plutonium antimonide (PuSb) in P4/mmm, #123 by r2SCAN+rVV10 => D(EF) with spin-orbit interaction 1.97 per eV per atom
Fe2O7C2 in C2/c, #15 by r2SCAN + spin-orbit coupling => MAE/V 0.012 MJ/m³, magnetic anisotropy energy (MAE) 0.0051 meV per magnetic atom
AuTi6As2 in P-62m, #189, 197Au Mössbauer effect by DFT-r2SCAN => ΔEQ(Au) 2.37 mm/s, Vzz(Au) 22.3 ×10²¹ V/m², EFG asymmetry parameter η at the Au site 0.00
AlCa3 in Pnma, #62 by DFT-r2SCAN => magnetic moment 0.00 μB per atom
Cu2Sr4O7 in P21/c, #14, holes in the valence band by r2SCAN + spin-orbit coupling (remark: The undoped crystal's own electrons and holes change the coefficient by 10 μV/K or more up to 10¹⁹ per cm³ at 900 K, and the second set's often at heavier doping and lower temperature too. Those values hang on the gap, and on giving electrons and holes the same relaxation time. r2SCAN usually makes a gap too narrow) => Seebeck coefficient α for a doping density of 1e+21/cm³ at 300 K 88 μV K⁻¹
AlIr2Fe4Si in P-4m2, #115 by DFT-r2SCAN => Vzz(Ir) -2.30 ×10²¹ V/m², EFG asymmetry parameter η at the Ir site 0.70, magnitude of CQ(Ir) 45.4 MHz, highest pure quadrupole resonance frequency of iridium 24.5 MHz
Ba3SiO5 in I4/mcm, La on Ba's site, site 8h at 0.18 0.68 0, in the growth that favours it most by r2SCAN with HSE06 band edges (remark: further charges may be stable) => formation energy with the Fermi level at midgap -0.24 eV
IrTlLi6O6 in R-3m, #166, 193Ir Mössbauer effect by DFT-r2SCAN => iridium isomer shift referenced to metallic iridium -0.16 mm/s, ΔEQ(Ir) 4.51 mm/s, Vzz(Ir) 28.9 ×10²¹ V/m², EFG asymmetry parameter η at the Ir site 0.29
Fe3Ge2 in R-3m by r2SCAN + spin-orbit coupling => orbital moment of Fe for c-axis magnetisation 0.054 μB, orbital contribution to the Fe magnetic moment with spins oriented along the a axis 0.052 μB
TiMg4N4 in P-1, #2, Ti self-interstitial by DD-RSH-CAM => (4+/3+) charge transition level above the VBM 1.39 eV, (4+/3+) charge transition level below the CBM 1.86 eV, (3+/2+) charge transition level above the VBM 2.38 eV, (3+/2+) charge transition level below the CBM 0.87 eV
Ca8ZnIn2 in Immm by DFT-r2SCAN => E_f -0.24 eV atom⁻¹
Bi6TeO12 in R-3, #148, Fe at the Te position by r2SCAN+rVV10 with HSE06 band edges (remark: further charges may be stable) => classical NMP barrier (e⁻ capture, initial charge state -2) 0.24 eV, luminescence band maximum for radiative capture of an electron by the defect with charge -2 0.95 eV
MnRbS2 in C2/c, #15 by r2SCAN+rVV10 => magnetic moment 0.00 μB per atom
orthorhombic bismuth manganese trioxide by r2SCAN+U => effective mass of electrons 1.30 m_e
Zn6Au2Cu3 in Imm2, #44 by DFT-r2SCAN => Vzz(Au) -16.0 ×10²¹ V/m², EFG asymmetry parameter η at the Au site 0.41, magnitude of CQ(Au) 212 MHz, highest pure quadrupole resonance frequency of gold 109 MHz
Np2YTl3Te6 in C2/m, #12 by r2SCAN+rVV10 shifted to the HSE06 gap => coefficient of direct absorption for 589 nm light 7.4 per μm